With HSE06 hybrid DFT, we obtain for Mg3Nb6O11 (P-3m1) a theoretical Eg^dir of 1.71 eV, a crystal density of 5.72 g/cm3 and an E_compound − E_competing phases of -24 meV/atom.

Calculations on GaZnAgTe3 (C2221, no. 20) with HSE06 hybrid DFT yield a theoretical Eg^dir of 1.39 eV.